ZnCdI4 [I-4, No. 82], gap: HSE06, wavelength: 193, period: 100, width: 30, height: 150 | Meep, on r2SCAN with the gap of HSE06 | wire-grid extinction ratio at 193 nm 26.6 dB | wire-grid transmittance at 193 nm 31 %
antimony oxychloride (SbOCl) [P21/c, No. 14], gap: HSE06, wavelength: 193, period: 100, width: 30, height: 150 | an index that was given by hand (remark: with an index that was given by hand) | wire-grid extinction ratio at 193 nm 50.5 dB | wire-grid transmittance at 193 nm 28 % | film's refractive index n at 193 nm 2.20 | film's extinction coefficient k at 193 nm 1.20
MgBi2O4 [P42/mbc, No. 135], gap: HSE06, wavelength: 193, period: 100, width: 30, height: 150 | an index that was given by hand (remark: with an index that was given by hand) | wire-grid extinction ratio at 193 nm 62.9 dB | wire-grid transmittance at 193 nm 28 % | film's refractive index n at 193 nm 2.21 | film's extinction coefficient k at 193 nm 1.18
CsGeSbS4 [P21] | Meep, on r2SCAN+rVV10 with the gap of HSE06 | wire-grid extinction ratio at 193 nm 31.9 dB | wire-grid transmittance at 193 nm 27 %
Hf4N3F2 [P-3m1, No. 164] | Meep, on r2SCAN+D4 | wire-grid extinction ratio at 193 nm 26.0 dB | wire-grid transmittance at 193 nm 33 %
Cd15Nd4S21 [Cm, No. 8] | Meep, on r2SCAN with the gap of HSE06 | wire-grid extinction ratio at 193 nm 36.5 dB | wire-grid transmittance at 193 nm 25 %
MgSc3N [Pm-3m, No. 221] | Meep, on r2SCAN | wire-grid extinction ratio at 193 nm 11.6 dB | wire-grid transmittance at 193 nm 24 %
CuTl2BrCl2 [Cmmm, No. 65] | Meep, on r2SCAN with the gap of HSE06 | wire-grid extinction ratio at 193 nm 36.1 dB | wire-grid transmittance at 193 nm 28 %
NbSnAlO6 [P42nm, No. 102], gap: HSE06, wavelength: 193, period: 100, width: 30, height: 150 | Meep, on r2SCAN with the gap of HSE06 | wire-grid extinction ratio at 193 nm 26.1 dB | wire-grid transmittance at 193 nm 28 %
hexagonal perovskite Nb4Ba5O15 | Meep, on r2SCAN with the gap of HSE06 | wire-grid extinction ratio at 193 nm 37.6 dB | wire-grid transmittance at 193 nm 21 %
HgAsO3 [P-31m, No. 162] | Meep, on r2SCAN+rVV10 with the gap of HSE06 | wire-grid extinction ratio at 193 nm 14.0 dB | wire-grid transmittance at 193 nm 42 %
ZnMgSrN2 [P3m1, No. 156], gap: G0W0, wavelength: 193, period: 100, width: 30, height: 150 | Meep, on r2SCAN with the gap of G₀W₀@r2SCAN | wire-grid extinction ratio at 193 nm 48.5 dB | wire-grid transmittance at 193 nm 27 %
NbTa2Ti4Al3O20 [Pnc2, No. 30] | Meep, on r2SCAN with the gap of HSE06 | wire-grid extinction ratio at 193 nm 39.1 dB | wire-grid transmittance at 193 nm 26 %
K4Dy3BiS8 [R-3m], gap: own, wavelength: 193, period: 100, width: 30, height: 150 | Meep, on r2SCAN with the gap of VASP's r2SCAN | wire-grid extinction ratio at 193 nm 42.7 dB | wire-grid transmittance at 193 nm 28 %
Ba4LiGe2ON5 [P-1, No. 2] | Meep, on r2SCAN with the gap of HSE06 | wire-grid extinction ratio at 193 nm 53.3 dB | wire-grid transmittance at 193 nm 28 %
Cd6Nd2Se9 [P-31m, No. 162] | Meep, on r2SCAN with the gap of HSE06 | wire-grid extinction ratio at 193 nm 31.2 dB | wire-grid transmittance at 193 nm 27 %
Ba2OSe [Pnma] | Meep, on r2SCAN+rVV10 with the gap of HSE06 | wire-grid extinction ratio at 193 nm 44.9 dB | wire-grid transmittance at 193 nm 28 %
Ba5O3Se2 [Immm] | Meep, on r2SCAN+rVV10 with the gap of HSE06 | wire-grid extinction ratio at 193 nm 38.4 dB | wire-grid transmittance at 193 nm 25 %
neodymium oxytungstate (Nd2WO6) [P212121, No. 19] | Meep, on r2SCAN+U with the gap of HSE06 | wire-grid extinction ratio at 193 nm 38.8 dB | wire-grid transmittance at 193 nm 28 %
MnNi2S3 [P63/mmc, No. 194] | Meep, on r2SCAN with the gap of HSE06 | wire-grid extinction ratio at 193 nm 35.9 dB | wire-grid transmittance at 193 nm 25 %
NbV2O6 [Pc] | Meep, on r2SCAN+U with the gap of HSE06 | wire-grid extinction ratio at 193 nm 35.7 dB | wire-grid transmittance at 193 nm 26 %
Pd19Pt2Au6O30 [Cmmm] | Meep, on r2SCAN | wire-grid extinction ratio at 193 nm 28.0 dB | wire-grid transmittance at 193 nm 28 %
Re3AgBa6Li2N12 [P21/m, No. 11] | Meep, on r2SCAN with the gap of HSE06 | wire-grid extinction ratio at 193 nm 53.7 dB | wire-grid transmittance at 193 nm 28 %
Cu3GeS4 [Pmn21] | Meep, on r2SCAN+rVV10 | wire-grid extinction ratio at 193 nm 31.5 dB | wire-grid transmittance at 193 nm 26 %
rhenium triboride (ReB3) [P-6m2, No. 187] | Meep, on r2SCAN | wire-grid extinction ratio at 193 nm 28.7 dB | wire-grid transmittance at 193 nm 28 %
GeSeS [P21/c, No. 14], gap: HSE06, wavelength: 193, period: 100, width: 30, height: 150 | Meep, on r2SCAN with the gap of HSE06 | wire-grid extinction ratio at 193 nm 33.9 dB | wire-grid transmittance at 193 nm 25 %
TaHfMg3N5 [P-1, No. 2], gap: HSE06, wavelength: 193, period: 100, width: 30, height: 150 | Meep, on r2SCAN with the gap of HSE06 | wire-grid extinction ratio at 193 nm 39.3 dB | wire-grid transmittance at 193 nm 26 %
HfMgN2 [I41/amd, No. 141] | Meep, on r2SCAN with the gap of HSE06 | wire-grid extinction ratio at 193 nm 36.8 dB | wire-grid transmittance at 193 nm 24 %
Y2Ag7O2Br7Cl2 [I4/mmm] | Meep, on r2SCAN with the gap of HSE06 | wire-grid extinction ratio at 193 nm 29.8 dB | wire-grid transmittance at 193 nm 28 %
Ga11Ti2V11O48 [P1], gap: HSE06, wavelength: 193, period: 100, width: 28, height: 150 | Meep, on r2SCAN with the gap of HSE06 | wire-grid extinction ratio at 193 nm 45.5 dB | wire-grid transmittance at 193 nm 33 %
Nb2CrMg2O8 [P21/c, No. 14] | Meep, on r2SCAN+U with the gap of HSE06 | wire-grid extinction ratio at 193 nm 37.0 dB | wire-grid transmittance at 193 nm 23 %
tetragonal platinum(II) sulfide | Meep, on r2SCAN with the gap of HSE06 | wire-grid extinction ratio at 193 nm 33.2 dB | wire-grid transmittance at 193 nm 28 %